Simulation summary

RPBE//r2SCAN+rVV10 predicts that the reaction GeH3CH3(g) → GeH2CH3* + H* (dissociative adsorption) at the two atoms of one dimer (bare Ge and bare Ge) on 2×1-reconstructed clean Ge(001) (surface cell area 2.56 nm²) (remark: not checked against measurements) has a pre-reaction adsorption energy, negative when bound of 0.16 eV and an E(product) − E(separated reactants) of -0.93 eV.
rev-vdW-DF2//r2SCAN+rVV10 gives the etch step (*Si)2(*SiBr)SiBr + MeOH(g) → (*Si)2(*SiBr)Si(OCH3) + HBr(g) (MeOH replacing Br) on Si(100)-(2×1):Br with one Br per dimer atom (1.18 nm² supercell) (remark: not checked against measurements) an initial-state adsorption energy Ead (negative for binding) of -0.21 eV, an overall reaction energy (isolated reactants to isolated products) of 0.11 eV, a reaction energy before product desorption (relative to isolated reactants) of -0.09 eV and a desorption energy of the gas-phase product of 0.20 eV.
r2SCAN+rVV10 gives the reaction O-Zr(NMe2)3* + N2H4 → O-Zr(NMe2)2(NHNH2)* + HNMe2 (co-reactant's ligand exchange; following O-H* + Zr(NMe2)4 → O-Zr(NMe2)3* + HNMe2; the grafted Zr is bonded to one O and one OH of the surface) on α-cristobalite SiO₂(101) with a single-silanol density of 4.9 nm⁻² (1.63 nm² surface cell) (remark: not checked against measurements; the starting surface has a lower form) a reactant Ead (negative for exothermic adsorption) of -0.98 eV and an E_rxn at the preferred site among those considered (non-interacting reactants to non-interacting products) of -0.45 eV.
ωB97M-V//r2SCAN+rVV10 with a CCSD(T) cluster correction predicts that the ligand transfer F* + GeCl4 → Cl* + GeFCl3, which hands Cl to a top Si atom (originally bonded to 3 N and 1 F) on β-Si₃N₄(0001) at a coverage of 6.0 F nm⁻² plus 6.0 NH nm⁻² (surface unit cell of 1.50 nm²) (remark: not checked against measurements) has a binding energy of the reactant on the surface before reaction (negative if bound) of -0.42 eV, an overall reaction energy, separated reactants to separated products of 0.74 eV, a ΔE from separated reactants to adsorbed products, prior to desorption of 0.23 eV and a product desorption energy of 0.51 eV.
rev-vdW-DF2//r2SCAN+rVV10 gives the ligand transfer F* + BCl3 → Cl* + BFCl2, which hands Cl to a top Al atom (originally bonded to 2 O and 2 F; already with 1 Cl in place of as many F) on fluorinated α-Al₂O₃(0001) with 10.2 F/nm² (surface unit cell of 1.37 nm²) (remark: not checked against measurements; the starting surface has a lower form) a binding energy of the reactant on the surface before reaction (negative if bound) of -0.34 eV, an overall reaction energy, separated reactants to separated products of 0.69 eV, a ΔE from separated reactants to adsorbed products, prior to desorption of 0.43 eV and a product desorption energy of 0.26 eV.
HSE06-D3(BJ)//r2SCAN+rVV10 gives the ligand transfer F* + Al(C2H5)3 → C2H5* + AlF(C2H5)2, which hands C2H5 to a top Al atom (originally bonded to 6 F) on α-AlF₃(01-12) at its sixfold-coordinated site (surface unit cell of 1.92 nm²) (remark: not checked against measurements) a binding energy of the reactant on the surface before reaction (negative if bound) of -1.85 eV, a ΔE from separated reactants to adsorbed products, prior to desorption of -1.26 eV and a reaction energy from the separated reactants to the separated products, in the surface's lowest form found of -0.10 eV.